compound; space group; method; lattice parameter along the a axis [Å]; unit-cell edge length b [Å]; unit-cell parameter c [Å]; ρ [g/cm3]; mean NN distance [Å]; ∠(a, c) of the conventional cell [degrees]
HgZn3S4; Cm; PBE; 14.63; 3.927; 6.839; 5.007; 2.386; 117.6